Calculated properties

Formula, System, Theory, Remark, Result
amorphous oxide with a metal composition of In:Ga:Zn = 10:1:1, "O atom (bonded to 2 In and 1 Ga; 2.70 Å from the defect) at interstitial H (charge +1; as a hydroxyl; nearest metals In at 2.6 Å, In at 2.7 Å, In at 2.7 Å, Ga at 2.9 Å and In at 3.0 Å)", r2SCAN, such values missed their lab check; a learned potential made the glass, ¹⁷O quadrupole coupling constant (C_Q) 6.49 MHz; EFG tensor asymmetry 0.39
splitting of surface-bound CH2CH into surface-bound CH2C and one hydrogen adatom on the molybdenum/silicon-terminated (110) face of tetragonal MoSi2, -, r²SCAN+rVV10//rev-vdW-DF2, the same calculation in rev-vdW-DF2 missed its lab check, activation barrier relative to the adsorbed reactant 0.50 eV